r²SCAN predicts that Nb substituting for W in WMoN2 (P-3m1) (1 in 9) has a density of states within about 0.4 eV of the Fermi level of 0.434 states/eV per atom. PBE gives Ni4SiGe3 (Pm) a density of states within about 0.4 eV of the Fermi level of 0.329 states/eV per atom. PBE gives ZrTaB4 (P6/mmm, #191) a density of states within about 0.4 eV of the Fermi level of 0.233 states/eV per atom. LDA predicts that HfZrN2 (Pm) has a density of states within about 0.4 eV of the Fermi level of 0.311 states/eV per atom. r²SCAN gives a neutral S monovacancy in zirconium carbosulfide MAX phase (32-atom cell) a density of states within about 0.4 eV of the Fermi level of 0.237 states/eV per atom. LDA predicts that neutral antisite Si on the Sn sublattice (site 2 of 2) in ordered Ge0.5SiSn0.5C (P3m1, #156) (36-atom cell) has a density of states within about 0.4 eV of the Fermi level of 0.118 states/eV per atom. PBE+D3(BJ) gives a neutral Te vacancy in Hf2ZrS5Te (P3m1) (36-atom cell) a density of states within about 0.4 eV of the Fermi level of 0.259 states/eV per atom. PBE+D3(BJ) gives ZrSnS2Se2 (P2/m) (remark: doubtful) a density of states within about 0.4 eV of the Fermi level of 0.173 states/eV per atom. PBE predicts that a neutral O interstitial in Ti2CN (R-3m) (28-atom cell) has a density of states within about 0.4 eV of the Fermi level of 0.295 states/eV per atom. revPBE predicts that Co3IrGa12 (Amm2, #38) has a density of states within about 0.4 eV of the Fermi level of 0.400 states/eV per atom and an energy of mixing from IrGa3 and CoGa3 in the P42/mnm structure of -3.173 meV/atom. GFN1-xTB (tight binding) predicts that Ge7Si (R3) has a density of states within about 0.4 eV of the Fermi level of 0.195 states/eV per atom. PBEsol gives a neutral B monovacancy (site 1 of 5) in ordered LuAl0.5Ga0.5B4 (Amm2, #38) (24-atom cell) a density of states within about 0.4 eV of the Fermi level of 0.187 states/eV per atom. PBEsol predicts that Cu on the Ag site in AgAu (R-3m, #166) (1 in 16) has a density of states within about 0.4 eV of the Fermi level of 0.287 states/eV per atom. PBE gives Sc on the Hf site in HfTaNbC3 (P-3m1, #164) (1 in 6) a density of states within about 0.4 eV of the Fermi level of 0.277 states/eV per atom. r²SCAN predicts that a neutral Re monovacancy in ReRuB4 (P-6m2, #187) (24-atom cell) has a density of states within about 0.4 eV of the Fermi level of 0.302 states/eV per atom. r²SCAN gives Ca on the Y site in YCoGa5 (P4/mmm, #123) (1 in 4) a density of states within about 0.4 eV of the Fermi level of 0.314 states/eV per atom. r2SCAN+SOC gives Ti3Hf2C2N3 (R3m, #160) a density of states within about 0.4 eV of the Fermi level of 0.294 states/eV per atom. PBEsol predicts that Hf3TaNb2N6 (P3m1) has a density of states within about 0.4 eV of the Fermi level of 0.306 states/eV per atom. r²SCAN predicts that P on the N site (site 2 of 3) in ordered Hf0.2Ti0.8N (R-3m, #166) (1 in 20) has a density of states within about 0.4 eV of the Fermi level of 0.393 states/eV per atom. r2SCAN+D3(BJ) gives the neutral Li interstitial in NbWMo2S8 (Pmm2, #25) (24-atom cell) (remark: doubtful: the cells may differ in a second way, such as a distortion that only some of them made, so their differences needn't come from the stated change) a density of states within about 0.4 eV of the Fermi level of 0.163 states/eV per atom. r2SCAN+rVV10 predicts that Mg substituting for In in Ag6InSn (Pmm2) (1 in 4) has a density of states within about 0.4 eV of the Fermi level of 0.269 states/eV per atom. PBE gives Cr on the Mn site in MnS2 (manganese disulfide) (Fd-3m, #227) (25% Cr) a density of states within about 0.4 eV of the Fermi level of 0.443 states/eV per atom, a net spin moment of the cell of 10.61 μB and a largest spin moment on one atom of 2.717 μB. PBEsol gives Ti5NbN6 (P-3m1, #164) a density of states within about 0.4 eV of the Fermi level of 0.416 states/eV per atom. PBEsol predicts that In on the Sb site in Th2SbN2 (I4/mmm, #139) (under -2% of biaxial strain in the (001) plane, 1 in 5) has a density of states within about 0.4 eV of the Fermi level of 0.303 states/eV per atom.